Computed values

Task: estimate the TASK result for interstitial H near the interface of pseudomorphic Si0.5Ge0.5 on Si(001) (4.1 Å into the Si from interface 1, bonded to 2 Si at charge +1, bonded to 1 Si at charge -1) (remark: one site in one model; shallow levels aren't counted).
Answer: equilibrium charge state with EF = E_VBM of Si₀.₅Ge₀.₅ 1 e and stable charge state for the Fermi level at the Si₀.₅Ge₀.₅ conduction band minimum -1 e

Q: What does HISS give for an interfacial Si dangling bond with two Si and one Ge neighbours at HfO₂/SiO₂ on Si₀.₅Ge₀.₅(001) coherently strained to Si (distance into Si₀.₅Ge₀.₅ from interface 1: 0.6 Å (upper (001) face of Si₀.₅Ge₀.₅, SiO₂ overlayer)) (remark: one site in one model; shallow levels aren't counted)?
A: The equilibrium charge state with EF = E_VBM of Si₀.₅Ge₀.₅ is 0.00 e and the stable charge state for the Fermi level at the Si₀.₅Ge₀.₅ conduction band minimum is -1 e.

Task: estimate the HSE06 result for a near-interface Ge dangling-bond defect backed by one Ge and two Si at SiO₂ on relaxed Si₀.₅Ge₀.₅(001) (d_int = 0.9 Å (in Si₀.₅Ge₀.₅, from interface #1)) (remark: one site in one model; shallow levels aren't counted).
Answer: equilibrium charge state with EF = E_VBM of Si₀.₅Ge₀.₅ 0.00 e and stable charge state for the Fermi level at the Si₀.₅Ge₀.₅ conduction band minimum -1 e